Task: estimate the Boltzmann equation in r2SCAN+rVV10 result for patronite vanadium tetrasulfide in #15.
Answer: fraction of the phonon thermal conductivity carried by interband tunneling at 300 K (r2SCAN BTE) 2.86 % and mean phonon Γ/ω at 300 K (r2SCAN BTE) 1.10 %

Q: What does PBEsol give for the (110) facet of NaPbPt6O8 in #200?
A: The surface formation energy is 1.31 J/m^2.